First-principles data

When CoAlRuTa (No. 47) (with the lattice vectors of TaRuIrCo) is calculated with DFT (PBEsol), the magnetization M is 0.00 μB/atom.

We ran PBE+U on MnMgBO4 (No. 37) and found that its magnetization M is 0.00 μB/atom.

When Cu2Ag2Co (No. 160) ((0001) biaxial strain, ε = +0.5%) is calculated with DFT (PBEsol), the magnetization M is 0.32 μB/atom.

When Pt2CoNi (No. 65) is calculated with DFT (PBEsol), the magnetization M is 0.83 μB/atom.

When VW3S5Se3 (No. 156) ((0001) biaxial strain, ε = +3%) is calculated with hybrid DFT (HSE06), the magnetization M is 0.09 μB/atom.

We ran DFT (r2SCAN) on Sr4TiCr2O10 (Imm2) and found that its magnetization M is 0.23 μB/atom.

We ran TPSS on rhombohedral BFO and found that its magnetization M is 0.00 μB/atom. In experiments on BiFeO3 (perovskite), the saturation moment per atom is 0.01 μB (in a saturating field, 5 K, weak ferromagnetism of canted antiferromagnet, epitaxial film, SQUID magnetometry).

We ran DFT (PBEsol) on PtCo3Fe2 (No. 65) ((100) biaxial strain, ε = -1.6%) and found that its magnetization M is 1.79 μB/atom.